Computed values

We ran r2SCAN meta-GGA on Pd3Ni5 (P4/mmm) and found that its net magnetic moment is 0.59 μB/atom. We ran DFT (PBEsol) on Y4GeBiSe2 (Imma) (Imma atomic arrangement with 46% mixed pairs) and found that its computed band gap is 0.00 eV. When LaCuGe (P63/mmc) is calculated with TM, the density of states within about 0.2 eV of the Fermi level is 0.454 states/eV per atom. When Sn3Cl2Br4 (P-3m1) is calculated with rev-vdW-DF2, the median energy of the optical transitions is 4.852 eV and the hole mass (harmonic mean over directions) is 1.478 m_e. We ran MS1 on TiRuRhAl (F-43m) and found that its formation energy is -1.10 eV/atom. We ran rVV10 on Ag2PdHg2Cl8 (C2/m) and found that its volume is 26.0 Å³/atom. We ran r2SCAN meta-GGA on Rb3FeO4 (I4/mmm) (lattice parameters set to K3FeO4 values) (remark: doubtful: two programs disagree under PBEsol) and found that its largest spin moment on one atom is 3.036 μB. When K2ScH5 (P4/mmm) is calculated with PET-OMat-S (machine-learned potential), the shear modulus (Hill average) is 7.97 GPa, the Young's modulus (Hill average) is 20.06 GPa, the elastic constant C11 is 27.09 GPa, the elastic constant C12 is 2.30 GPa, the elastic constant C13 is 4.19 GPa and the elastic constant C33 is 57.73 GPa. When AgCuHgSnTe4 (I-4) is calculated with DFT (PBEsol), the volume is 31.1 Å³/atom. We ran GW (G₀W₀@HSE06) on chalcopyrite silver gallium sulfide (I-42d) and found that its computed smallest direct gap is 2.569 eV. Experimentally, it has a band gap of 2.55 eV (chalcopyrite). When ordered Cd0.4Hg0.4Zn0.2Se0.6S0.4 (Cm) (+2% biaxial strain parallel to (100), zero out-of-plane strain) is calculated with Stillinger-Weber (force field), the energy relative to the unstrained cell is 8.843 meV/atom and the mean in-plane stress, positive in tension is 2.672 GPa. When LaTi2B2 (I4/mmm) is calculated with PBEsol+DMFT, the computed band gap is 0.00 eV.